* Mg4ZnO5 [Immm], In substituting for Zn, 1 in 5: DFT (PBEsol) substitutional energy 2.32 eV
* HfSiC₂ [R3m], B substituting for Si (BSi), 1 in 7: DFT (PBEsol) (remark: doubtful) substitutional energy 3.38 eV